First-principles data

NbPt3 [P21/m], Ag-for-Nb substitution (site 2 of 2), 1 in every 8 substituted; PBEsol; substitution energy: 2.8 eV
BaGd2PdO5 [P4/mbm], Ca-for-Ba substitution, 1 in every 4 substituted; HSE06; theoretical widest gap near the Fermi level: 4.130 eV; theoretical gap between filled and empty levels: 4.130 eV; net spin moment of the cell: 56 μB; largest spin moment on one atom: 6.916 μB
ZrPdSi [P-62m], (10-10) surface, 11.4 Å film; r2SCAN; density of states within about 0.2 eV of the Fermi level: 0.569 states/eV per atom
NaMn3O6 [C2/m], (010) facet, t_film = 16.9 Å; PBEsol; largest spin moment on one atom: 3.120 μB
MgLaRu [P-62m]; MGGAC; density of states within about 0.2 eV of the Fermi level: 0.647 states/eV per atom
ordered Mg0.25Hg0.5Zn0.25S [R3m], (11-20) facet, t_film = 8.0 Å; HISS; theoretical band gap: 2.9 eV
Ga4AlN2P3 [R3m], Ge substituting for Ga (site 3 of 4), 1 in 12; r²SCAN+SOC (remark: doubtful: it includes the strain energy of another functional's geometry); substitution energy: 1.6 eV
2H-SiC [P63mc]; r2SCAN; theoretical widest gap near the Fermi level: 2.653 eV; theoretical gap between filled and empty levels: 2.653 eV; vs expt.: band gap 3.33 eV (2H, indirect)
ordered SnS1.2Se0.8, N-for-S substitution (site 2 of 3) in a sheet, 1 in every 12 substituted; HSE06 (remark: doubtful); electron affinity: 5.1 eV
USbSe [P4/nmm], (100) facet, t_film = 10.2 Å; LDA (remark: doubtful: it includes the strain energy of another functional's geometry); surface energy: 1.0 J/m²
MoIrAl [Imma]; HSE06; density of states within about 0.2 eV of the Fermi level: 0.570 states/eV per atom
Na2Li2NpO5 [Cm]; PBEsol; density: 5.415 g/cm³; mean distance to the nearest neighbour: 2.069 Å; lattice constant a: 10.06 Å; lattice constant b: 4.486 Å; lattice constant c: 7.124 Å; β of the conventional cell: 134.1 °
CsNaPbF6 [P312], neutral interstitial H, 27 atoms/cell; r2SCAN; net spin moment of the cell: 1 μB; largest spin moment on one atom: 0.176 μB
lanthanum diantimonide [P21/c]; PBEsol; lattice constant a: 4.463 Å; lattice constant b: 7.272 Å; lattice constant c: 11.46 Å; density: 7.214 g/cm³; mean distance to the nearest neighbour: 3.009 Å; β of the conventional cell: 108.7 °
WPt3Cu2 [P4/mmm], (110) facet, t_film = 3.9 Å; PBEsol; density of states within about 0.2 eV of the Fermi level: 0.846 states/eV per atom
RhPd2Cu5 [I4/mmm], neutral Pd vacancy, 32 atoms/cell; r²SCAN+SOC; density of states within about 0.4 eV of the Fermi level: 0.864 states/eV per atom
MnCoGa [I4mm], (100) facet, t_film = 7.4 Å; HSE06; density of states within about 0.2 eV of the Fermi level: 0.234 states/eV per atom; spin polarisation near the Fermi level: 12.07 %; largest spin moment on one atom: 4.176 μB
Sr2Pt3Sn [R-3m], neutral Sr vacancy, vs. pure elements, 24 atoms/cell; LDA (remark: doubtful: it includes the strain energy of another functional's geometry); formation energy: 2.1 eV
Sr3SSe2 [Immm], neutral antisite Se on the S sublattice, vs. pure elements, 30 atoms/cell; PET-OMat-S (machine-learned potential); formation energy: 0.2 eV
NbIr [P4/mmm], Mo-for-Nb substitution, 1 in every 16 substituted; optB88-vdW; density of states within about 0.4 eV of the Fermi level: 0.799 states/eV per atom
Sr2CuFeO3S [P4/nmm], (100) facet, t_film = 5.8 Å; HSE06 (remark: doubtful); electron affinity: 2.7 eV
PdNiCu2 [R-3m]; PBEsol; magnetic moment: 0.0 μB per atom
In2AlAs3 [C2221], (110) facet, t_film = 11.3 Å; HSE06; theoretical smallest direct gap: 1.534 eV
FeNiSe4 [P21/c], (010) facet, t_film = 11.6 Å; PBEsol; density of states within about 0.2 eV of the Fermi level: 0.616 states/eV per atom; largest spin moment on one atom: 0.000 μB